perovskite gadolinium scandate by r2SCAN (on a learned potential's structures, which DFT didn't relax again where its forces were small, with any size correction from that potential's own relaxations) -> interstitial H migration barrier along the lowest-energy path 0.55 eV